DFT results

formula, symmetry, system, functional, remark, result
glaserite-type Cs3Mo2NaO8, -, -, GGA-PBEsol, -, direction-averaged hole mass m_h (harmonic mean) 3.678 m0; VRH shear modulus G 12.08 GPa; Hill Young's modulus E_H 31.36 GPa; c11 43.27 GPa; c12 20.93 GPa; c13 9.07 GPa
GeS2, "P21/c, no. 14", on the lattice of SiS2, r2SCAN+D3(BJ), -, average nearest-neighbor distance ⟨d_NN⟩ 2.212 Å; average distance from the Ge site to its 4 nearest neighbors 2.218 Å
Nb2Ti3Ir, R-3m, -, SevenNet-0 (machine-learned potential), -, cell volume per atom 17.4 Å³/atom
Ti3MoSi2, P-3m1, -, GGA-PBEsol, -, electronic density of states near the Fermi level (within about 0.2 eV) 0.740 states/eV per atom; VRH shear modulus G 53.13 GPa; Hill Young's modulus E_H 144.7 GPa; c11 252.7 GPa; c12 186.0 GPa; c13 85.88 GPa
RuSn, "Pm-3m, no. 221", -, GGA-PBEsol, -, cell volume per atom 16.3 Å³/atom
ZnHfF6, R-3, -, r²SCAN, doubtful: two programs disagree under PBEsol, lowest optical phonon frequency at Γ (imaginary shown as negative) 89.87 cm⁻¹
Ca6ZrS8, Fm-3m, -, MS-B86bl, -, E_f -2.06 eV/atom
BaMgO2, "P4/nmm, no. 129", -, HSE, -, cell volume per atom 15.0 Å³/atom